Simulation summary

Compound & Case & Theory & Remark & Result \\
\hline
O vacancy near the SiO₂/Si₀.₇₅Ge₀.₂₅(001) interface, with Si₀.₇₅Ge₀.₂₅ strained to Si & 0.9 Å into the Si0.75Ge0.25 from interface 1, total charge 0, reaction: Si-Si + H2O → Si-OH + H-Si & DFT (r2SCAN) & one path at one site in one model; the bonds that change differ from those named; not checked against measurements & apparent reaction barrier measured from the isolated neutral site and gaseous H₂O 0.25 eV; EFS relative to neutral site + H₂O(g) -1.26 eV \\
normal Hf-O bond at the orthorhombic Hf₀.₅Zr₀.₅O₂(100)/amorphous Al₂O₃ interface & 0.0 Å into the amorphous Al2O3 from interface 1, total charge 0, reaction: among the atoms of Hf-O + H2O, a step that breaks Al-O, Al-O, Al-O and O-H and forms Zr-O, Hf-O, Al-O, Al-O, Al-O and O-H & r2SCAN+rVV10 & one path at one site in one model; a more direct path may be much lower; not checked against measurements & apparent reaction barrier measured from the isolated neutral site and gaseous H₂O 0.64 eV \\